Simulation summary

Formula & Space group & Method & Result \\
\hline
PtScTaO6 & P42nm & r2SCAN & mean phonon frequency (Pt) 202 cm-1; mean phonon frequency (Sc) 274 cm-1; mean phonon frequency (Ta) 170 cm-1; mean phonon frequency (O) 470 cm-1 \\
manganese chromium selenide Mn2CrSe6 & C2/m & r2SCAN+rVV10 & mean phonon frequency (Mn) 214 cm-1; mean phonon frequency (Cr) 196 cm-1; mean phonon frequency (Se) 144 cm-1 \\
zinc gallium chromium telluride Zn2GaCr3Te8 & R-3m & r2SCAN+rVV10 & mean phonon frequency (Zn) 134 cm-1; mean phonon frequency (Ga) 124 cm-1; mean phonon frequency (Cr) 209 cm-1; mean phonon frequency (Te) 114 cm-1 \\
Zr-Ga compound ZrGa2 & Cmmm & r2SCAN & mean phonon frequency (Zr) 174 cm-1; mean phonon frequency (Ga) 149 cm-1 \\
sodium copper selenide NaCuSe & P4/nmm & r2SCAN & mean phonon frequency (Na) 164 cm-1; mean phonon frequency (Cu) 81 cm-1; mean phonon frequency (Se) 130 cm-1 \\
CaCu2O3 & Pmmn & r2SCAN & mean phonon frequency (Ca) 224 cm-1; mean phonon frequency (Cu) 210 cm-1; mean phonon frequency (O) 397 cm-1 \\
ytterbium indium selenide YbIn2Se4 & Cccm & r2SCAN+rVV10 & mean phonon frequency 119 cm-1; Debye temperature of the mean phonon frequency 229 K; widest phonon gap 12 cm-1; zero point energy 22.2 meV/atom; isochoric specific heat at 298 K 0.235 J/(g K) \\
CdI2-type TiCl2 & P-3m1 & r2SCAN+U+rVV10 & mean phonon frequency (Ti) 195 cm-1; mean phonon frequency (Cl) 190 cm-1 \\
double perovskite tricalcium tungstate & - & r2SCAN & mean phonon frequency (Ca) 221 cm-1; mean phonon frequency (W) 187 cm-1; mean phonon frequency (O) 420 cm-1 \\
thorium triselenide & P21/m & r2SCAN+rVV10 & mean phonon frequency (Th) 105 cm-1; mean phonon frequency (Se) 138 cm-1 \\
magnesium palladium platinum oxide MgPdPt2O6 & Cmmm & r2SCAN & mean phonon frequency (Mg) 240 cm-1; mean phonon frequency (Pd) 222 cm-1; mean phonon frequency (Pt) 203 cm-1; mean phonon frequency (O) 528 cm-1 \\
CuCrP2O8 & P21/m & r2SCAN+U & mean phonon frequency 489 cm-1; Debye temperature of the mean phonon frequency 938 K; widest phonon gap 194 cm-1; zero point energy 90.9 meV/atom; isochoric specific heat at 298 K 0.639 J/(g K) \\
nickel palladium oxide NiPdO3 & R-3 & r2SCAN+U & mean phonon frequency (Ni) 224 cm-1; mean phonon frequency (Pd) 268 cm-1; mean phonon frequency (O) 482 cm-1 \\
half-Heusler SnPdHf & - & r2SCAN & mean phonon frequency (Hf) 121 cm-1; mean phonon frequency (Pd) 157 cm-1; mean phonon frequency (Sn) 144 cm-1 \\
MoSmO4Cl & C2/m & r2SCAN & mean phonon frequency (Sm) 130 cm-1; mean phonon frequency (Mo) 304 cm-1; mean phonon frequency (O) 427 cm-1; mean phonon frequency (Cl) 159 cm-1 \\
hafnium molybdenum phosphide HfMoP & P-62m & r2SCAN & mean phonon frequency (Hf) 127 cm-1; mean phonon frequency (Mo) 215 cm-1; mean phonon frequency (P) 336 cm-1 \\
CuCoAlO4 & P4122 & r2SCAN+U & mean phonon frequency 404 cm-1; Debye temperature of the mean phonon frequency 774 K; widest phonon gap 42 cm-1; zero point energy 75.0 meV/atom; isochoric specific heat at 298 K 0.592 J/(g K) \\
Ag3Hf2F14 & P-1 & r2SCAN & mean phonon frequency (Ag) 152 cm-1; mean phonon frequency (Hf) 167 cm-1; mean phonon frequency (F) 281 cm-1 \\
lanthanum silver sulfide LaAg3S3 & R-3 & r2SCAN & mean phonon frequency (Ag) 67 cm-1; mean phonon frequency (La) 108 cm-1; mean phonon frequency (S) 214 cm-1 \\
B19 TiAu & Pmma & r2SCAN & mean phonon frequency (Ti) 187 cm-1; mean phonon frequency (Au) 93 cm-1 \\
cobalt zirconium sulfide CoZr2S4 & Cm & r2SCAN & mean phonon frequency 226 cm-1; Debye temperature of the mean phonon frequency 433 K; widest phonon gap 27 cm-1; zero point energy 42.0 meV/atom; isochoric specific heat at 298 K 0.423 J/(g K) \\
SrCuP & P63/mmc & r2SCAN & mean phonon frequency 169 cm-1; Debye temperature of the mean phonon frequency 324 K; widest phonon gap 17 cm-1; zero point energy 31.4 meV/atom; isochoric specific heat at 298 K 0.386 J/(g K) \\
Cr-Ga-Al compound Cr6GaAl & Pm-3 & r2SCAN & mean phonon frequency (Cr) 188 cm-1; mean phonon frequency (Ga) 171 cm-1; mean phonon frequency (Al) 295 cm-1 \\
ZrHfON2 & I4mm & r2SCAN & mean phonon frequency (Hf) 171 cm-1; mean phonon frequency (Zr) 246 cm-1; mean phonon frequency (O) 372 cm-1; mean phonon frequency (N) 537 cm-1 \\
Pd2La2AsPO2 & P4mm & r2SCAN & mean phonon frequency (La) 126 cm-1; mean phonon frequency (Pd) 112 cm-1; mean phonon frequency (As) 152 cm-1; mean phonon frequency (P) 245 cm-1; mean phonon frequency (O) 347 cm-1 \\
BaSi6N8 & Imm2 & r2SCAN & mean phonon frequency (Ba) 89 cm-1; mean phonon frequency (Si) 523 cm-1; mean phonon frequency (N) 645 cm-1 \\
C10H16CoO10 & P-1 & r2SCAN+U+rVV10 & mean phonon frequency (Co) 202 cm-1; mean phonon frequency (H) 1676 cm-1; mean phonon frequency (C) 883 cm-1; mean phonon frequency (O) 482 cm-1 \\
Heusler AlMnPd2 & - & r2SCAN & mean phonon frequency (Pd) 117 cm-1; mean phonon frequency (Mn) 199 cm-1; mean phonon frequency (Al) 243 cm-1 \\
Gd7CoI12 & P1 & r2SCAN+rVV10 & mean phonon frequency (Gd) 97 cm-1; mean phonon frequency (Co) 210 cm-1; mean phonon frequency (I) 78 cm-1 \\
rubidium neodymium telluride RbNdTe2 & R-3m & r2SCAN+rVV10 & mean phonon frequency (Rb) 76 cm-1; mean phonon frequency (Nd) 96 cm-1; mean phonon frequency (Te) 92 cm-1 \\
Sr2VO7P & Cm & r2SCAN & mean phonon frequency (Sr) 135 cm-1; mean phonon frequency (V) 424 cm-1; mean phonon frequency (P) 627 cm-1; mean phonon frequency (O) 453 cm-1 \\
barium nickel zirconium sulfide Ba2NiZrS5 & Cmc21 & r2SCAN+rVV10 & mean phonon frequency (Ba) 93 cm-1; mean phonon frequency (Ni) 166 cm-1; mean phonon frequency (Zr) 141 cm-1; mean phonon frequency (S) 225 cm-1 \\